{"formula": "a shorted capacitor of polar (Pca21) Hf0.5Zr0.5O2 (001) between Si-ended CoSi2(001) electrodes", "case": "10 cation planes thick, ordered alloy, fluorite-type CoSi2 strained to fit the film, abrupt single-domain model, polarization counted from cubic fluorite, at the interface that the polarization points away from", "xc": "r²SCAN+rVV10", "remark": "not checked against measurements; the electrode is strained by up to 5.1%", "number of contacts per unit area between film Hf and electrode Si atoms [per nm²]": 11.4, "minimum d(Hf–Si) across the interface (film Hf, electrode Si) [angstrom]": 3.20, "average length of interfacial contacts between Hf atoms of the film and Si atoms of the electrode [angstrom]": 3.32}